Calculated properties

β-silicon nitride, point defect Sb_N, N site (3 × Si, 1.73–1.74 Å), q = -2 by DFT (r2SCAN) (remark: such values missed their lab check) -> initial-state shift in N 1s core-electron binding energy (ΔCEBE) from its perfect-crystal value, for a single atom 2.8 Å from the defect center -1.17 eV, N 1s BE shift vs. the defect-free crystal in the initial-state approximation (single atom 2.9 Å from the defect centre, 3rd highest in value of 3 environments at this distance) -2.79 eV, initial-state N 1s core-level binding energy shift relative to the pristine crystal for an atom 2.9 Å from the defect center (2nd highest value among 3 inequivalent site types at that distance) -1.40 eV, nitrogen 1s initial-state core-level shift (CLS) in binding energy with respect to the pristine crystal, for the one atom with the highest value among 3 inequivalent types 2.9 Å from the center of the defect -1.08 eV, initial-state shift in N 1s core-electron binding energy (ΔCEBE) from its perfect-crystal value, for a single atom 3.3 Å from the defect center -0.95 eV, N 1s BE shift vs. the defect-free crystal in the initial-state approximation (single atom 3.4 Å from the defect centre, 3rd highest in value of 3 environments at this distance) -1.42 eV
H-terminated In₀.₅Ga₀.₅P(001)-(2×2), reaction GaCH3(g) + H* → GaH(CH3)* (insertion in a surface bond) at a surface P atom, each dimer carrying one hydrogen atom, supercell area 1.28 nm² by RPBE//r²SCAN+rVV10 (remark: not checked against measurements; one random arrangement of the alloy) -> adsorption energy before reaction, E(adsorbed) − E(separated) -0.11 eV, reaction energy from separated reactants to product -0.79 eV
(0001)-oriented wurtzite AlN between shorted (111)-oriented nickel electrodes, t_FE = 8 cation layers, Ni (FCC) strained to match the FE, single domain, abrupt metal/FE interfaces by PBEsol with a finer k-mesh on r²SCAN+rVV10 geometries (remark: the same calculation in r2SCAN+rVV10 missed its lab check; includes any change in the interface's bonding) -> electron barrier change ΔΦ_n upon polarization switching (away from the electrode minus toward it) -0.23 eV
bare W(110), Si atom (in SiH; bonded to H, and to 4 W of the surface) of reacted SiH2I2 (split into SiH2 (on W) and 2 × I (on W)), coverage 0.88 per nm² by r²SCAN ΔSCF on r²SCAN+rVV10 geometries (remark: its lab check passed, but had no case like this; other products may be lower) -> BE(Si 2p3/2) relative to the Fermi edge with single-line experimental calibration 99.41 eV
gas-phase reaction Hf(CH3)2Cp2 + Si(OH)(NH2)3 → Hf(OSi(NH2)3)(CH3)2Cp + CpH, second reactant: a molecular model of a silanol on nitride; surface modeled: silicon nitride by transition-state theory with Eckart tunneling on PW6B95-D3(BJ)//ωB97X-D3(BJ) (remark: not checked against measurements; part of the path wasn't followed, so the barrier may be higher) -> log10(k_∞/cm³ molecule⁻¹ s⁻¹) at 100 °C -25.7, log10(k_∞/cm³ molecule⁻¹ s⁻¹) at 200 °C -23.9, log10(k_∞/cm³ molecule⁻¹ s⁻¹) at 300 °C -22.6, log10(k_∞/cm³ molecule⁻¹ s⁻¹) at 400 °C -21.7
shorted parallel-plate capacitor made of (0001)-oriented WZ GaN and (111)-oriented, nitrogen-terminated HfN electrodes, t_FE = 8 cation layers, HfN (rock salt) strained to the FE, abrupt interfaces, single domain by HSE06 band edges on the r²SCAN+rVV10 line-up (remark: this method missed its lab check; an electrode reconstructed; sensitive to the k-mesh; a band edge is near the Fermi level in r2SCAN+rVV10, so carriers may spill into the film; in GaN, electron barriers came out too high and hole barriers too low) -> n-type Schottky barrier with polarisation pointing away from the interface 0.40 eV, φ_Bn at the interface where P points from the film into the electrode 0.78 eV, Φ_p (P pointing away from the interface) 2.84 eV, p-type Schottky barrier with polarisation pointing towards the interface 2.46 eV
bare (0001) face of ruthenium, reaction MoCl5 → MoCl4* + Cl* at a full inhibitor layer of bis(dimethylamino)dimethylsilane (bound by SiMe2(NMe2)2 → SiC6H17N2* + ½ H2; 1.9 per nm²), less one molecule per cell,, A = 1.57 nm² per cell by r²SCAN+rVV10 (remark: not checked against measurements) -> energy of the transition state with respect to the separated reactants -6.08 eV, activation barrier from the adsorbed state 0.11 eV, change in transition-state energy due to the inhibitor (inhibited − uninhibited, most favorable site on each) -0.26 eV, energy change of reaction from isolated reactants to adsorbed products -6.44 eV
Mo (molybdenum) (Im-3m), point defect Sc_Mo by LAK + defect scattering theory -> Δρ_0/c in the dilute limit 2.06 μΩ cm per at.%
amorphous SiO₂ with a surface Si-CH₃ density of 4.1 nm⁻², C atom (in a molecule with no bond to the surface; bonded to 3 H and O; one of 3 alike) of intact adsorbed SiPh(OMe)3, adsorbate coverage of 0.69 per nm² by HSE06 ΔSCF on r²SCAN+rVV10 geometries (remark: not checked against measurements; one small patch, and a learned potential made the glass) -> core-level C 1s binding-energy shift (relative to C bonded to 3 H and O in gaseous SiPh(OMe)3) -0.62 eV
Al substituting for Ga together with added H near the amorphous SiO₂/amorphous InGaZnO₄ interface (structural model 2), 4.1 Å into the a-InGaZnO₄ from interface 1 by hybrid DFT (HSE06) (remark: one site in one model) -> net spin moment, q = +1 0.00 μ_B
the gas-phase dissociative electron attachment e⁻ + OsH3 → OsH2 + H⁻ by CCSD(T)//ωB97X-D3(BJ) (remark: not checked against measurements) -> thermochemical reaction threshold ΔE(0 K) 2.27 eV
an isolated pair of neutral Ni and As atoms, lowest electronic state found, relative to the separate atoms by scalar-relativistic LDA (remark: not checked against measurements) -> interaction energy ΔE_int at 1.2 Å 31.80 eV, interaction energy ΔE_int at 1.3 Å 17.87 eV, interaction energy ΔE_int at 1.4 Å 9.038 eV, interaction energy ΔE_int at 1.5 Å 3.521 eV, interaction energy ΔE_int at 1.6 Å 0.111 eV, interaction energy ΔE_int at 1.8 Å -3.088 eV
bare β-Ga2O3(010), surface O atom (bonded to Ga, and to Hf of the adsorbate; 0.8 Å above the adsorbate-free surface's top heavy atom) beside the adsorbed product of the step HfCl4 → HfCl3* + Cl*, coverage 0.73 per nm² by r²SCAN+rVV10 (remark: the surface is metastable, as it has a lower form; the product may have lower forms) -> bond distance R(O–Ga) 1.79 angstrom, surface–adsorbate O–Hf bond length 1.87 angstrom
aqueous-phase scission of the zirconium–oxygen bond in Zr(OH)₂F-OZr(OH)₃ (a molecular model for ZrO₂) by the OH⁻ ion, 3 additional explicit water molecules, 1 M etchant, hydrolysis by PBE0-D3(BJ)/SMD//B3LYP-D4 (remark: this method missed its lab check; the metal has fewer neighbors than in many solids, so may react far more easily than its film; the metal may hold too few waters; ωB97M-V's barriers on metals are below measured ones; forms with a further bridge, which can be much lower, were left out) -> Δ‡G at 25 °C (greatest increase from the reactants or any preceding local minimum) 46.3 kJ mol⁻¹, base-10 logarithm of the per-bond Eyring rate in s⁻¹ at 25 °C and an etchant concentration of 1 mol L⁻¹ 4.7
CH₂CH* dissociation into CH₂* and CH* on the Al/Ni-terminated NiAl(110) surface by rev-vdW-DF2 (remark: this method missed its lab check) -> activation energy from the adsorbed reactant 1.15 eV
gas-phase oxidative addition of CH₃OH to CuCl to form CuH(CH₃O)Cl by ωB97X-D3(BJ) (remark: a species has a lower, rearranged form; a species is a high-lying triplet, not what would really form) -> S(products) − S(reactants) at 298 K and 1 bar -104.5 J/(mol K), ΔZPVE from reactants to products -16.7 kJ mol⁻¹
amorphous In-Ga-O with In:Ga = 3:1, Ga atom (neighbours O at 1.82, 1.87, 2.06 and 2.34 Å; H at 1.55 Å; nearest metal Ga at 2.87 Å; 1.55 Å from the defect) at an O vacancy holding two H (charge 0; as two H on metals; the missing O was bonded to 1 In and 2 Ga; nearest metals Ga at 1.9 Å, Ga at 2.0 Å, In at 2.3 Å, In at 3.2 Å and Ga at 3.2 Å) by LAK ΔSCF on r²SCAN geometries (remark: not checked against measurements; a learned potential made the glass) -> Ga 2p BE shift vs. mean Ga BE of the defect-free film 0.05 eV
a Si dangling bond (backed by two Si and one O) near the interface of SiO2 on Si0.75Ge0.25(001) strained to Si, 0.7 Å into the Si0.75Ge0.25 from interface 2, total charge +1, reaction: Si-H + H in a bond of the channel → bare Si + H2 by DFT (r2SCAN) (remark: one path at one site in one model; the H2 is bound to the site; the same calculation in HSE06 missed its lab check) -> relative IS energy (reference: neutral dangling bond alone + H₂ gas + hole at E_v of Si₀.₇₅Ge₀.₂₅) -0.03 eV, E(TS) − E(neutral DB) − E(H₂, gas) − E(hole at Si₀.₇₅Ge₀.₂₅ VBM) 0.96 eV, E_final − [E(isolated DB⁰) + E(H₂, gas) + E(h⁺ at Si₀.₇₅Ge₀.₂₅ VBM)] 0.39 eV
gaseous AuMe3(PF3) by PBE0-D3(BJ) -> smallest Au-C interatomic distance, central atom to ligand 2.054 angstrom, upper end of the range of central Au to ligand C distances 2.128 angstrom, d(Au-P), centre to ligand 2.263 angstrom, intrinsic atomic orbital charge on the central Au 0.92 e, net Bader charge on the Au center 0.34 e
Al-terminated γ-TiAl(110) surface reaction TiI₄* + Al(N(CH₃)₂)3* → TiI₃* + Al(N(CH₃)₂)3I* by harmonic transition-state theory on rev-vdW-DF2 (remark: this method missed its lab check on barriers; an adsorbed state has a lower form, perhaps behind a barrier; the program warned about an electronic state; close to its periodic image, so may depend on the cell's size; a lower minimum lies just before the saddle) -> log10(k_f/s⁻¹) at 200 °C, per site at unit coverages 13.0, log10(k_f/s⁻¹) at 300 °C, per site at unit coverages 13.1, log10(k_f/s⁻¹) at 400 °C, per site at unit coverages 13.1
organosilicate glass (SiCOH) with CH3/Si = 2/3 (Si₂₇C₁₈O₄₅H₅₄ model), one H2O molecule, lowest-energy site in one cell, centered 2.23 Å from the nearest atom of the pristine glass, shortest contact H–O 1.88 Å by r²SCAN+rVV10 (remark: not checked against measurements; the glass is a bond-switching model) -> insertion energy (from the gas phase, negative when bound) -0.52 eV, vibrational zero-point contribution to the solution energy E_sol 0.10 eV
amorphous In-Zn-O (In:Zn = 1:1) containing one interstitial O₂ molecule, at a site beside a void where it rests at charge 0 as a triplet O2 molecule, with O bonded to In at 2.60 Å, and O bonded to Zn at 2.29 Å, Zn at 2.40 Å, Fermi level at the conduction band minimum, against O2 gas by hybrid DFT (HSE06) (remark: a learned potential made the glass; not checked against measurements, and a related check on crystals missed; without dispersion; one site in one model) -> E_form, charge state 0 1.95 eV, E_form, charge state -2 1.03 eV
scandium ruthenium germanide (Sc₄Ru₇Ge₆) (Im-3m), structure optimized with r2SCAN by HSE06 + Boltzmann transport with a constant mean free path (remark: the same calculation in r2SCAN missed its lab check; the mean Hall coefficient's sign depends on the scattering that is assumed) -> ordinary R_H (295 K, B → 0) 2.52 ×10⁻¹⁰ m³/C
the gas-phase reaction PCl2 → PCl + Cl by a collision-limit estimate on ωB97M-V//PBE0-D3(BJ) (remark: not checked against measurements) -> upper-limit estimate of log10(k_∞ / s⁻¹) at T = 200 °C -20.7, upper-limit estimate of log10(k_∞ / s⁻¹) at T = 300 °C -14.4, upper-limit estimate of log10(k_∞ / s⁻¹) at T = 400 °C -9.9
Hf5Ge3 (P63/mcm), r2SCAN structure by r²SCAN with spin–orbit coupling + Boltzmann transport with a constant mean free path (remark: the same calculation in r2SCAN missed its lab check) -> initial slope dρ_H/dB of the ordinary Hall resistivity for B ∥ a at 295 K (negative if electron-like) -1.29 ×10⁻¹⁰ m³/C, 295 K low-field ordinary Hall coefficient (B along c, electrons negative, holes positive) 8.21 ×10⁻¹⁰ m³/C, directional mean of the ordinary Hall coefficient for ω_cτ ≪ 1 at 295 K (R_H < 0 for electrons) 1.88 ×10⁻¹⁰ m³/C
amorphous In-Ga oxide (In:Ga = 1:5), Ga atom (neighbours O at 1.85, 1.85, 1.88 and 1.90 Å; nearest metal Ga at 3.00 Å; 2.34 Å from the defect) at an O vacancy holding one H (charge 0; as H on metal; the missing O was bonded to 1 In and 3 Ga; nearest metals Ga at 1.9 Å, Ga at 2.1 Å, In at 2.3 Å, Ga at 2.3 Å and In at 3.5 Å) by HSE06 on r²SCAN geometries (remark: not checked against measurements; a learned potential made the glass; it may ionize in a larger cell; this method's Ga and In couplings were 30 to 70% too small in two measured radicals; the isotropic part lacks core polarization; this form is never the stable one in HSE06) -> isotropic component of the ⁶⁹Ga hyperfine coupling tensor 74.6 MHz, gallium-69 principal hyperfine value of least magnitude 68.9 MHz, intermediate-magnitude principal component of the gallium-69 hyperfine interaction 69.4 MHz, ⁶⁹Ga hyperfine principal value (largest in magnitude) 85.6 MHz
magnesium and tantalum co-doped AlN, hexagonal BN-like polymorph with planarity enforced, 16.7% and 8.33% of cation sites respectively, ε_xx = ε_yy = +1% referred to the wurtzite phase's (0001) plane, one SQS realization, Al₃₆Mg₈Ta₄N₄₈ by DFT (r2SCAN) (remark: not checked against measurements) -> energy above the wurtzite film 255.2 meV per formula unit
amorphous mixed oxide of indium, gallium and zinc in the atomic proportions 2:2:1, O atom (bonded to 3 In and 1 Zn; 3.17 Å from the defect) at interstitial H (charge -1; as a hydroxyl; nearest metals Zn at 2.5 Å, In at 2.7 Å, In at 2.8 Å, Ga at 2.9 Å and Zn at 2.9 Å) by HSE06 on r²SCAN geometries (remark: such values missed their lab check; a learned potential made the glass; it may ionize in a larger cell; metals trap two of the electrons, and in HSE06 such forms are almost never as stable as charge +1; includes a lasting rearrangement of the glass) -> C_Q(¹⁷O) 2.73 MHz
the gas-phase reaction Hf(NHMe)(OMe)3 → HfH(OMe)3 + HN=CH2 by CCSD(T)//PBE0-D3(BJ) (remark: not checked against measurements) -> ΔH(298 K) of reaction 193.2 kJ mol⁻¹
gaseous LaBr2, name: lanthanum dibromide by ωB97M-V//ωB97X-D3(BJ) -> La 6s AO contribution to the excess-electron MO (optimized anion) 68 %, La 5d AO contribution to the excess-electron MO (optimized anion) 24 %, contribution from outside the free atoms' occupied shells to the extra electron's orbital in the optimised anion 7 %, r_rms (added-electron orbital, anion at its optimized geometry) 2.6 angstrom
Al(Me-amd)I2* → AlI₂* + Me-amd* on Al/Co-terminated CoAl(110), Me-amd: N,N'-dimethylacetamidinate by harmonic transition-state theory on RPBE//rev-vdW-DF2 (remark: close to its periodic image, so may depend on the cell's size; only an estimate, as no saddle converged; further bonds break past the saddle) -> log10 of the reactive uptake coefficient per gas-surface collision at T = 300 °C -21.2
intermetallic Hf₂Ni (I4/mcm), structure optimized with r2SCAN by r²SCAN + Boltzmann transport with a constant mean free path (remark: this method missed its lab check; a component's sign depends on the scattering that is assumed; the bands' parts of the mean Hall coefficient nearly cancel, so unequal scattering could change even its sign) -> initial slope dρ_H/dB of the ordinary Hall resistivity for B ∥ a at 295 K (negative if electron-like) 3.47 ×10⁻¹⁰ m³/C, 295 K low-field ordinary Hall coefficient (B along c, electrons negative, holes positive) 9.56 ×10⁻¹⁰ m³/C, directional mean of the ordinary Hall coefficient for ω_cτ ≪ 1 at 295 K (R_H < 0 for electrons) 5.50 ×10⁻¹⁰ m³/C